Calculated properties

Lu2O3(100) deposited on SiO2(001) (P4_12_12) by r²SCAN+rVV10 → shortest distance across the interface 1.61 Å
NbGa3(101) deposited on ZnWO4(010) by r²SCAN+rVV10 → shortest distance across the interface 2.00 Å, interface dipole potential step ΔV 0.51 eV
Tl(10-10) deposited on Si3Ge(210) [diamond structure (310)] by r²SCAN+rVV10 → shortest distance across the interface 2.78 Å, interface dipole potential step ΔV -1.24 eV
MnIr(110) deposited on GdNbO4(010) by r²SCAN+rVV10 → shortest distance across the interface 1.98 Å, interface dipole potential step ΔV 0.96 eV
C2/m Ga2O3(100) on Imma Zn2SnO4(001) [spinel (100)] by r²SCAN+rVV10 → shortest distance across the interface 1.92 Å
R-3m Bi(01-12) on F-43m BAs(110) by r²SCAN+rVV10 → shortest distance across the interface 2.43 Å, interface dipole potential step ΔV -1.25 eV
Cr5B3(101) deposited on cubic CdS(110) by r²SCAN+rVV10 → shortest distance across the interface 1.92 Å, interface dipole potential step ΔV -0.10 eV
Hf3AlN(001) deposited on MoSe2(0001) by r²SCAN+rVV10 → shortest distance across the interface 2.66 Å, interface dipole potential step ΔV -1.09 eV